Simulation summary

Within RPBE, S at the coincidence-site interface formed by Ru(0001) and 3C-SiC(111) with Si termination (Γ = 1/0.76 atoms/nm², 4:3 interface supercell, twisted by 30°, SiC lattice strained 1.4% and 1.4%) (remark: not checked against measurements; an idealized interface, with no sites tried inside the SiC) is found to have an E_seg at the most favorable segregation site, relative to a substitutional site in bulk Ru (negative if bound) of -1.17 eV.

Within DFT-PBEsol, the band of the C-H stretch of CH2 bonded to C and Ru (the higher in wavenumber of 2 such; one mode per cell) at the reacting site after the step Pt(MeCp)Me3 → C9H15Pt* + H* (Pt(MeCp)Me3 dissociates at a C-H bond of the ring's methyl) on (2×2)-O/Ru(0001), 0.25 ML in hcp hollow sites (1.0 nm² supercell) (remark: not checked against measurements; the product may have lower forms) is found to have an infrared band strength per cell for out-of-plane polarisation of 4.0 km/mol.

Within r²SCAN on r²SCAN+rVV10 geometries, reacted H2O2 (split into 2 × OH (on Pt)) on bare Pt(111) (coverage 0.94 per nm²) (remark: other products may be lower) is found to have a work function with the adsorbate present of 5.71 eV.

the gas-phase ligand exchange Rh(C2H4)2(acac) + AlCl3 → Rh(C2H4)2Cl + Al(acac)Cl2 (acac: acetylacetonate) was studied in ωB97X-D3(BJ), where its r_Rh–Cl (new bond in product 1) equals 2.27 Å, its MBO of the newly formed Rh–Cl bond in product 1 equals 0.83, its q_Rh (Hirshfeld, product 1) equals 0.38 e, its length of the newly formed Al–O bond in the second product equals 1.80 Å, its BO_Mayer(Al–O) of the new bond in product 2 equals 1.56 and its Hirshfeld charge of the aluminum atom in the second product equals 0.47 e.

Within r²SCAN ΔSCF, an In atom (neighbours O at 2.09, 2.13, 2.15, 2.19 and 2.22 Å; H at 1.83 Å; nearest metal Zn at 2.85 Å; 1.83 Å from the defect) at interstitial H (charge -1; as H on metal; nearest metals In at 1.8 Å, In at 1.9 Å, Zn at 2.7 Å, Zn at 3.0 Å and In at 3.2 Å) in a-In–Ga–Zn–O with cation ratio In:Ga:Zn = 2:1:1 (remark: not checked against measurements; a learned potential made the glass; usually not the lowest form at this charge; without the cell's charged background, about 0.2 eV higher per unit of positive charge) is found to have a XPS chemical shift ΔEb of the In 3d level relative to its mean in the defect-free film of -0.55 eV.

interstitial H near the interfaces of the Si(001)/SiO2/ZrO2 stack (lower Si(001)/a-SiO2 interface 4, 0.3 Å into the SiO2, coordinated to 1 O at q = +1, to 1 Si at q = -1) was studied in DFT-r2SCAN (remark: one site in one model; its depth differs with its charge; the same calculation in HSE06 missed its lab check), where its defect level (+1/-1) above EV of silicon equals 0.21 eV.

B1-phase GaN with Be occupying 8.33% and Ge occupying 8.33% of cation sites (cell and ions relaxed to zero stress, single Ga40Be4Ge4N48 SQS cell) was studied in DFT (LDA) (remark: the same calculation in r2SCAN+rVV10 missed its lab check), where its energy difference from the wurtzite phase, E − E_wurtzite equals 850.2 meV per formula unit.

Within PBEsol on HSE06 geometries, Y on the Al site adjacent to Zn on the Al site in α-Al2O3 (#167) (charge +1, spin 1, about C1 symmetry, nucleus: O with 4 Al at 1.88 to 2.04 Å, 2.45 Å from the atom with the most spin) is found to have an isotropic ¹⁷O hyperfine constant A_iso of -6.60 MHz, a ¹⁷O anisotropic HFCC A_aniso (A∥ = A_iso + 2A_aniso) of -13.3 MHz, a ¹⁷O NQCC of -1.17 MHz and an atomic spin population (Voronoi partitioning) of 0.164 electrons.

Within r²SCAN+rVV10, anatase TiO2 co-doped with 2 In and 1 Mo on Ti sites per 16 formula units (most stable configuration found, fully relaxed cell) (remark: this method missed its lab check; the rutile cell can't hold a distortion that may lower it; these methods wrongly put other TiO2 phases below rutile) is found to have an E − E_rutile of 28.6 meV per formula unit.

Pb segregated at the Σ3 (111)[1-10] symmetric tilt grain boundary in fcc Cu (solute concentration at the boundary of 1 atom/0.66 nm²) was studied in DFT-r2SCAN (remark: only its sign was checked against measurements), where its Rice-Wang ΔW_sep per solute, most favorable free-surface site on either side of the fracture (< 0 embrittling) equals -2.41 eV and its ΔW_sep per unit area with the solute on its preferred fracture surface, at the most stable site equals -0.58 J m⁻².

cubic ZnS (F-43m) with Br on 1.56% of the S sites (4.0×10²⁰ cm⁻³) (periodic array of neutral dopants, at the undoped r2SCAN lattice, no spin-orbit coupling) was studied in TASK on r²SCAN geometries (remark: the same calculation in HSE06 missed its lab check), where its EF − EV equals 4.411 eV, its blue shift of the absorption edge equals 0.654 eV, its m*_opt (electrons) equals 0.402 m0 and its ħω_p equals 1.17 eV.

A Ga atom (bonded to 4 O at 1.84 to 1.88 Å) (the higher in coupling of 2 such) in gallium zinc oxide (amorphous, 5 Ga per 1 Zn) (quenched sample no. 3, free of defects) was studied in r²SCAN with semicore states (remark: such values missed their lab check; a learned potential made the glass), where its C_Q(⁷¹Ga) equals 26.9 MHz.

interstitial O near the interface of HfO2/SiO2 on Si(001) (0.8 Å into the Si from interface 1, the upper (001) face of Si against SiO2, bonded to 2 Si at charge 0, bonded to 2 Si at charge -2) was studied in DFT-HSE06 (remark: one site in one model; one charge is only metastable; the defect moves or rebonds away from this site; not converged with the cell's size; its depth differs with its charge; this method missed its lab check), where its defect level (0/-1) above EV of silicon equals 5.48 eV, its (0/-1) charge transition level below the CBM of Si equals -4.35 eV, its 0/-1 CTL referenced to the VBM of amorphous SiO2 equals 9.35 eV, its (0/-1) charge transition level below the CBM of amorphous SiO2 equals -1.88 eV, its 0/-1 CTL referenced to the VBM of amorphous HfO2 equals 8.68 eV and its (0/-1) charge transition level below the CBM of amorphous HfO2 equals -3.12 eV.

Within DFT-HSE06, Mg on the Ga site adjacent to Sn on the Ga site in β-Ga2O3 (most favourable atomic arrangement for each defect charge) (remark: the supercell may bias an open shell's anisotropy; not checked against measurements) is found to have a hydrostatic strain-induced shift in formation energy for charge state q = +1 at ΔV/V = -1.5%, with EF at the valence band maximum of 168 meV, a hydrostatic strain-induced shift in formation energy for charge state q = +1 at ΔV/V = +1.5%, with EF at the valence band maximum of -169 meV, an E_form(ε_biax = -2%) − E_form(ε_biax = 0), (001) plane, q = +1, EF = EV of 301 meV, an E_form(ε_biax = +2%) − E_form(ε_biax = 0), (001) plane, q = +1, EF = EV of -217 meV, a formation energy relative to the unstrained crystal at -1% strain under [100] uniaxial stress, charge +1, Fermi energy at the valence band edge of 31 meV and a formation energy relative to the unstrained crystal at +1% strain under [100] uniaxial stress, charge +1, Fermi energy at the valence band edge of -28 meV.

Within r²SCAN with semicore states, an O atom (bonded to 1 In, 1 Ga and 1 Zn at 1.84 to 2.10 Å) in amorphous In-Ga-Zn oxide (In:Ga:Zn = 1:2:1) (defect-free, quenched sample 8) (remark: such values missed their lab check; a learned potential made the glass) is found to have a C_Q(¹⁷O) of 4.78 MHz.

Within ωB97X-D3(BJ), the transition state of the gas-phase silylation Hf(N(CH3)2)3Cp + SiH4 → Hf(N(CH3)2)2(SiH3)Cp + HN(CH3)2 (on the S = 0 spin surface) is found to have a bond-breaking Hf···N distance of 2.26 Å, a Hf-N Mayer bond order (breaking bond) of 0.52, a bond-breaking H···Si distance of 2.18 Å, a H-Si Mayer bond order (breaking bond) of 0.47, a length of the forming Hf–Si bond of 4.05 Å and a Mayer bond order of the incipient Hf···Si bond of 0.21.

the reaction Ni(iPr-dad)2* → Ni(CH3CH(CH3)NCHCHNC(CH3)CH3)(iPr-dad)* + H* on Ni/Si-terminated NiSi(111) precovered with 2.6 Si per nm² (1.54 nm² cell, iPr-dad: 1,4-diisopropyl-1,4-diazabutadiene) was studied in r²SCAN+rVV10//rev-vdW-DF2 (remark: the same calculation in rev-vdW-DF2 missed its lab check on clean surfaces' barriers; DFT didn't follow the whole path; it binds differently on the clean surface), where its ΔETS relative to the clean surface (gas-phase reference for both) equals 0.61 eV.

Within LAK on r²SCAN geometries, GaN:Al (P6₃mc) with [Al] = 6.1×10²⁰ cm⁻³ (1.39% of Ga sites) (neutral dopants on a regular lattice, r2SCAN cell of the dopant-free crystal, SOC off) (remark: not checked against measurements) is found to have a conduction-band velocity normalised to the undoped value, after correction for supercell folding, at the energy to which one electron per dopant would fill the band of 1, an unfolded CB spectral weight at EF assuming 1 e⁻ per dopant of 100 %, an Al character of the conduction band at the Fermi level corresponding to one electron per dopant of 0.2 % and a host CB weight on the substitution site before doping (at EF for one electron per dopant) of 0.5 %.

Within DFT-r2SCAN, an In atom (bonded to 4 O; to 5 O without the defect; 2.14 Å from the defect) at an O vacancy (charge 0; the missing O was bonded to 1 In and 3 Zn; nearest metals Zn at 1.5 Å, Zn at 1.5 Å, In at 2.1 Å, Zn at 2.5 Å and Zn at 3.0 Å) in indium zinc oxide (amorphous, 1 In per 3 Zn) (remark: such values missed their lab check, which had only other elements; a learned potential made the glass; it may ionize in a larger cell; the sign means little, as η is near 1) is found to have a ¹¹⁵In nuclear quadrupole coupling constant (C_Q) of -164 MHz and an EFG tensor asymmetry of 0.99.

An O atom (bonded to 2 Ga and 2 Zn; 3.09 Å from the defect) at interstitial H (charge +1; as a hydroxyl; nearest metals In at 2.5 Å, In at 2.6 Å, In at 2.8 Å, In at 2.9 Å and Ga at 3.1 Å) in a-In–Ga–Zn–O with cation ratio In:Ga:Zn = 2:3:1 was studied in HSE06 on r²SCAN geometries (remark: such values missed their lab check; a learned potential made the glass), where its C_Q(¹⁷O) equals 3.81 MHz.

a regular Si-Si bond with added Cl near the interface of nitrided SiO2 on Si(001) (depth in Si = 1.2 Å, relative to interface 1) was studied in DFT-r2SCAN (remark: one site in one model; the defect moves or rebonds away from this site; not checked against measurements), where its binding energy Eb referenced to an isolated Cl atom, positive for a bound state, with the defect charge unchanged at 0 equals 1.59 eV.

One CO molecule in a-GeS2 (at rest in the lowest-energy site of one cell, centered 3.3 Å from the nearest atom of the pristine glass, shortest contact C–S 3.17 Å) was studied in r²SCAN+rVV10 (remark: a learned potential made the glass), where its Bader charge q_mol of the molecule equals -0.03 e, its length of the intramolecular bond (r_intra) equals 1.137 Å, its max. glass-atom displacement equals 0.09 Å and its ΔE_strain of the amorphous host equals 0.01 eV.

Within DFT-r2SCAN, Al3Nb (#139) (D0₂₂, [001] uniaxial compression, all other stress components zero) is found to have a relative volume change at 0.8% compressive strain of -0.6 %, a relative volume change at 2% compressive strain of -1.4 %, a relative volume change at 4% compressive strain of -2.7 %, a relative volume change at 6% compressive strain of -3.9 %, a relative volume change at 8% compressive strain of -5.0 % and a relative volume change at 10% compressive strain of -5.9 %.

Within LAK on r²SCAN geometries, an O atom (bonded to 1 In, 1 Ga and 2 Zn; 3.51 Å from the defect) at an O vacancy (charge 0; the missing O was bonded to 1 Ga and 3 Zn; nearest metals Ga at 1.4 Å, Zn at 1.7 Å, Zn at 1.8 Å, Zn at 2.5 Å and Zn at 3.5 Å) in a-In–Ga–Zn–O with cation ratio In:Ga:Zn = 1:3:6 (remark: such values missed their lab check; a learned potential made the glass) is found to have a C_Q(¹⁷O) of 3.36 MHz.

A top Zr atom (originally bonded to 6 F; already out on the surface, 6.4 Å from its lattice site) carrying 2 OCH3 (the surface has 2 F fewer) on fluorinated m-ZrO2(-111), F areal density 18.0 × 10¹⁴ cm⁻² (surface: rebuilt, cell area: 1.33 nm²) was studied in r²SCAN+rVV10 (remark: includes a rearrangement of the surface; the surface has many rebuilt forms, and lower ones may exist; the surface is metastable, as it has a lower form), where its Bader atomic charge of Zr equals 2.78 e, its net Bader charge of all ligands equals -1.18 e, its outward displacement of the Zr atom equals -2.73 Å, its shortest surface bond of the Zr atom equals 2.04 Å and its remaining surface coordination of the Zr atom, ligands excluded equals 5.

Y on the Si site in SiTi (#62) was studied in DFT-r2SCAN, where its QTAIM atomic charge q(Y) equals 0.91 e, its Y magnetic moment equals 0 Bohr magnetons, its defect relaxation volume equals 15.0 Å^3, its closest Y-Ti contact equals 2.52 Å and its closest Y-Si contact equals 2.77 Å.

Within PBE0-D3(BJ) on r²SCAN+rVV10 geometries, the reaction Si-CH3 + H2S → Si-SH + CH4 of one molecule with one Si-CH3 bond in organosilicate glass (SiCOH) with one methyl group to each Si (modelled as Si22C22O33H66) (at one 1.85 Å bond picked for a low transition state, with the attacked Si bonded to 2 O and 2 C, and the leaving C to 3 H and 1 Si at angles of 111°, 111° and 113° to the bond) (remark: barely checked against measurements; the glass is a bond-switching model; probably about 0.2 eV too low, to judge by coupled cluster on molecules) is found to have a TS energy (relative to the isolated molecule and bare glass) of 1.86 eV and an activation energy Ea from the lowest-energy pre-reaction state at the bond of 2.23 eV.

A Fe interstitial defect in wurtzite CdSe (#186) (Δμi = 0 for all elements, relative to the elemental phases) was studied in rev-vdW-DF2 with HSE06 band edges (remark: a lower state may be missing; not checked against measurements), where its formation energy ΔEf with the Fermi level at the center of the bandgap equals 1.73 eV and its most stable charge state with the Fermi level at midgap equals 2 e.

Within harmonic transition-state theory on RPBE//rev-vdW-DF2, the reaction Al(C2H5)(EtCp)* → Al(EtCp)* + C2H5* on Al/Ir-terminated IrAl(110) (remark: an adsorbate's ring lies on the surface, and has nearly left its metal; a much lower path may exist; no saddle was found on the path) is found to have a lg(k_fwd/s⁻¹) at 200 °C of 5.4, a lg(k_fwd/s⁻¹) at 300 °C of 7.0 and a lg(k_fwd/s⁻¹) at 400 °C of 8.2.

Within DFT-HSE06, Al on the Si site adjacent to As on the Si site in α-quartz O2Si (spin state with total moment 1 μB for defect charge -1 and 0 μB for defect charge -2) (remark: one charge is never the lowest (negative U); the pair isn't bound at some charges) is found to have a ΔQ (-1/-2) of 2.98 amu^½ Å and a maximum ionic displacement between the -1 and -2 charge states of 0.28 Å.

Within ωB97M-V//r²SCAN+rVV10, the reaction Ti* + F* + HI(g) → TiI* + HF(g) at a top Ti atom (originally bonded to 4 O and 2 F) on (101) facet of anatase TiO2, fluorinated with 10.3 F per nm² (surface unit cell of 1.16 nm²) (remark: not checked against measurements) is found to have a ΔE of ligand uptake of 0.32 eV.

The reaction Hf(NMe2)* + F* + Ga(NMe2)3(g) → Hf(NMe2)2* + GaF(NMe2)2(g) at a top Hf atom (originally bonded to 6 F) on (-111)-oriented HfF4 surface (surface unit cell of 1.78 nm²) was studied in RPBE//r²SCAN+rVV10 (remark: not checked against measurements; a state may be metastable), where its ΔE of ligand uptake equals 0.40 eV.